First-principles data

Crystal; Space group; Theory; Theoretical band gap [eV]; experiment
CdZnTe2; P3m1; HSEsol; 1.53; -
silicon-II; -; PBE+D3(BJ); 0.00; Si (diamond, Fd-3m): band gap = 1.14 eV